Formula; Symmetry; Functional; Result
Sr6NiPt; P-31c; r2SCAN; "shortest Sr–Ni distance 2.99 Å; shortest Sr–Pt distance 3.01 Å"
AuO; P2₁/c, No. 14; r2SCAN+rVV10; shortest Au–O distance 1.97 Å
C₂₂H₁₂F₈N₆NiO₂; P-1, No. 2; r2SCAN+rVV10; "shortest N–H distance 1.02 Å; shortest C–H distance 1.09 Å; shortest C–O distance 1.22 Å; shortest C–N distance 1.29 Å; shortest C–F distance 1.33 Å; shortest C–C bond length 1.38 Å"
YPdAg; Cmcm, No. 63; r2SCAN; "shortest Ag–Ag bond length 2.83 Å; shortest Pd–Ag distance 2.87 Å; shortest Y–Pd distance 2.93 Å"
Na₂CdIrCl₈; P2/m, No. 10; r2SCAN+rVV10; "shortest Ir–Cl distance 2.31 Å; shortest Cd–Cl distance 2.45 Å; shortest Na–Cl distance 2.65 Å"
Nb₂IrPd; P4/mmm, No. 123; r2SCAN; "shortest Nb–Ir distance 2.82 Å; shortest Nb–Pd distance 2.82 Å"
Ti₆PdSn₂; P-62m, No. 189; r2SCAN; "shortest Ti–Pd distance 2.56 Å; shortest Ti–Sn distance 2.85 Å"
Fr₂KTbI₆; Fm-3m, No. 225; r2SCAN+rVV10; "shortest Tb–I distance 3.00 Å; shortest K–I distance 3.27 Å; shortest Fr–I distance 4.44 Å"